{"compound": "Al1 N1", "space_group": "P6₃mc", "system": "Al vacancy at the perfect basal screw dislocation, Burgers vector 1/3⟨11-20⟩, line along ⟨11-20⟩, core structure: shuffle set, in the middle of a six-membered ring, one defect per 12.4 Å of line", "method": "dielectric-dependent r2SCAN hybrid on r2SCAN geometries", "remark": "the same calculation in r2SCAN missed its lab check in Si; the core shifts or is rebuilt, so it depends on the defects' spacing", "dislocation binding energy with the Fermi level at the middle of the band gap, positive if attractive, defect charge -3 in the bulk and -1 at the dislocation core [eV]": 3.08}
{"compound": "SiC", "space_group": "P63mc", "system": "interstitial B at the Si core of the basal 90° Shockley partial, 4H polytype, Burgers vector 1/3⟨1-100⟩, line along ⟨11-20⟩, glide plane (0001), core structure: glide set, with the single-period reconstruction, one defect per 12.3 Å of line", "method": "HSE06 on r2SCAN geometries", "remark": "the same calculation in r2SCAN missed its lab check in Si", "segregation energy to the dislocation for charge state +1, sign chosen so that positive means attraction [eV]": 2.95, "segregation energy to the dislocation for charge state -1, sign chosen so that positive means attraction [eV]": 4.69}
{"compound": "Ga1 N1", "space_group": "P6₃mc", "system": "Mn_Ga at the perfect basal screw dislocation, Burgers vector 1/3⟨11-20⟩, line along ⟨11-20⟩, core structure: shuffle set, in the middle of a six-membered ring, one defect per 12.7 Å of line", "method": "HSE06 on r2SCAN geometries", "remark": "the same calculation in r2SCAN missed its lab check in Si", "binding energy to the dislocation (positive = attractive) at a Fermi level 0.16 eV above the VBM [eV]": 0.79, "binding energy to the dislocation (positive = attractive) at a Fermi level 2.98 eV above the VBM [eV]": 0.87}
{"compound": "Si", "space_group": "Fd-3m", "system": "interstitial K at the perfect 60° dislocation, Burgers vector 1/2⟨110⟩, line along ⟨110⟩, glide plane (111), core structure: glide set, with a 5/7 ring and its core atoms paired along the line, one defect per 15.4 Å of line", "method": "dielectric-dependent r2SCAN hybrid on r2SCAN geometries", "remark": "the same calculation in r2SCAN missed its lab check", "segregation energy to the dislocation for charge state +1, sign chosen so that positive means attraction [eV]": 4.52}
{"compound": "GaP", "space_group": "F-43m", "system": "Zn on Ga's site at the Ga core of the 30° Shockley partial, Burgers vector 1/6⟨112⟩, line along ⟨110⟩, glide plane (111), core structure: glide set, with its core atoms paired along the line, one defect per 15.4 Å of line", "method": "r2SCAN", "remark": "this method missed its lab check in Si; includes the potential of a charged line, which depends on the cell", "segregation energy to the dislocation for charge state -1, sign chosen so that positive means attraction [eV]": -0.01}
{"compound": "GaAs", "space_group": "F-43m", "system": "N on As's site at the As core of the 90° Shockley partial, Burgers vector 1/6⟨112⟩, line along ⟨110⟩, glide plane (111), core structure: glide set, with the double-period reconstruction, one defect per 16.0 Å of line", "method": "r2SCAN", "remark": "this method missed its lab check in Si", "segregation energy to the dislocation for charge state 0, sign chosen so that positive means attraction [eV]": 0.89}
{"compound": "C", "space_group": "Fd-3m", "system": "substitutional O on the C site at the interstitial-type Frank partial dislocation, Burgers vector 1/3⟨111⟩, line along ⟨110⟩, fault plane (111), core structure: 5/7 ring, with every atom fourfold, one defect per 10.1 Å of line", "method": "r2SCAN", "remark": "this method missed its lab check in Si", "segregation energy to the dislocation for charge state 0, sign chosen so that positive means attraction [eV]": 4.59, "segregation energy to the dislocation for charge state +1, sign chosen so that positive means attraction [eV]": 4.18, "segregation energy to the dislocation for charge state -1, sign chosen so that positive means attraction [eV]": 5.47}
{"compound": "In1 P1", "space_group": "F-43m", "system": "Ga_In substitutional defect at a 90° Shockley partial with In core, Burgers vector 1/6⟨112⟩, line along ⟨110⟩, glide plane (111), core structure: glide set, with the double-period reconstruction, one defect per 16.7 Å of line", "method": "r2SCAN", "remark": "this method missed its lab check in Si", "binding energy to the dislocation (positive = attractive) at a Fermi level 0.54 eV above the VBM [eV]": 0.21, "binding energy to the dislocation (positive = attractive) at a Fermi level 1.03 eV above the VBM [eV]": 0.17}